Simulation summary

According to MACE-MPA-0 (machine-learned potential), Ga<sub>2</sub>PtZr (Cmcm, no. 63) has a shear modulus (Hill average) of 52.19 GPa, a Young's modulus (Hill average) of 139.1 GPa, a Poisson's ratio (Hill average) of 0.333, a longitudinal speed of sound in a polycrystal of 4.488 km/s, a transverse speed of sound in a polycrystal of 2.247 km/s and an elastic Debye temperature of 291.3 K.

At the rigid-ion Morse (force field) level, MnSiO<sub>3</sub> (R-3, no. 148) shows a shear modulus (Hill average) of 56.59 GPa, a Young's modulus (Hill average) of 152.1 GPa and a Poisson's ratio (Hill average) of 0.344.

According to DFT (r2SCAN), AgNaF<sub>2</sub> (P2<sub>1</sub>/m, no. 11) has a shear modulus (Hill average) of 18.12 GPa, a Young's modulus (Hill average) of 49.75 GPa, a Poisson's ratio (Hill average) of 0.372, a longitudinal speed of sound in a polycrystal of 4.116 km/s, a transverse speed of sound in a polycrystal of 1.856 km/s and an elastic Debye temperature of 262.9 K.

According to MACE-MPA-0 (machine-learned potential), Mo<sub>2</sub>VTi<sub>2</sub> (R-3m, no. 166) has a shear modulus (Hill average) of 41.90 GPa, a Young's modulus (Hill average) of 115.5 GPa, an elastic constant C11 of 211.7 GPa, an elastic constant C12 of 115.1 GPa, an elastic constant C13 of 136.9 GPa and an elastic constant C33 of 231.2 GPa.

At the MACE-MPA-0 (machine-learned potential) level, Al<sub>3</sub>Ir<sub>2</sub>Mg (P4/mmm, no. 123) shows a shear modulus (Hill average) of 56.43 GPa, a Young's modulus (Hill average) of 146.7 GPa, an elastic constant C11 of 256.5 GPa, an elastic constant C12 of 85.49 GPa, an elastic constant C13 of 84.01 GPa and an elastic constant C33 of 134.4 GPa.

At the PET-OMat-S (machine-learned potential) level, KAuS2 (P4/mbm) shows a shear modulus (Hill average) of 10.11 GPa, a Young's modulus (Hill average) of 26.84 GPa, an elastic constant C11 of 33.17 GPa, an elastic constant C12 of 16.38 GPa, an elastic constant C13 of 12.25 GPa and an elastic constant C33 of 110.2 GPa.

At the PET-OMAD-S (machine-learned potential) level, ordered NaIn<sub>0.5</sub>Al<sub>0.5</sub>SeS (C2, no. 5) shows a shear modulus (Hill average) of 8.08 GPa, a Young's modulus (Hill average) of 22.00 GPa, a highest zone-centre vibration of the computed cell of 437.2 cm⁻¹, an energy of mixing from Na2InAlSe4 and Na2InAlS4 in the I-4 structure of 2.069 meV/atom, a Poisson's ratio (Hill average) of 0.361 and a longitudinal speed of sound in a polycrystal of 3.360 km/s.

At the DFT-PBEsol level, Ge<sub>6</sub>Se<sub>5</sub>Te (C2/m, no. 12) shows a shear modulus (Hill average) of 46.60 GPa, a Young's modulus (Hill average) of 112.5 GPa, a Poisson's ratio (Hill average) of 0.207, a longitudinal speed of sound in a polycrystal of 4.595 km/s, a transverse speed of sound in a polycrystal of 2.793 km/s and an elastic Debye temperature of 326.9 K.

At the PET-OMAD-S (machine-learned potential) level, In3AlSbP3 (Pm) shows a shear modulus (Hill average) of 24.93 GPa, a Young's modulus (Hill average) of 65.68 GPa, a highest zone-centre vibration of the computed cell of 383.0 cm⁻¹, a Poisson's ratio (Hill average) of 0.318, a Vickers hardness (empirical estimate) of 3.764 GPa and a longitudinal speed of sound in a polycrystal of 4.463 km/s.

At the MACE-MPA-0 (machine-learned potential) level, TiSc<sub>3</sub>N<sub>4</sub> (Cmmm, no. 65) shows a shear modulus (Hill average) of 167.8 GPa, a Young's modulus (Hill average) of 401.1 GPa, a Poisson's ratio (Hill average) of 0.195, a longitudinal speed of sound in a polycrystal of 9.880 km/s, a transverse speed of sound in a polycrystal of 6.080 km/s and an elastic Debye temperature of 900.4 K.

According to PET-OMAD-S+D3(BJ) (machine-learned potential), ordered In<sub>0.4</sub>Ga<sub>0.4</sub>Al<sub>0.2</sub>Sb (Imm2, no. 44) has a shear modulus (Hill average) of 22.83 GPa, a Young's modulus (Hill average) of 59.40 GPa, a Poisson's ratio (Hill average) of 0.301, a Vickers hardness (empirical estimate) of 3.447 GPa, a longitudinal speed of sound in a polycrystal of 3.787 km/s and a transverse speed of sound in a polycrystal of 2.021 km/s.

At the rigid-ion Morse (force field) level, Ca<sub>4</sub>Ba<sub>3</sub>O<sub>7</sub> (Immm, no. 71) shows a shear modulus (Hill average) of 37.41 GPa, a Young's modulus (Hill average) of 96.45 GPa, a Poisson's ratio (Hill average) of 0.289, a longitudinal speed of sound in a polycrystal of 5.081 km/s, a transverse speed of sound in a polycrystal of 2.767 km/s and an elastic Debye temperature of 360.1 K.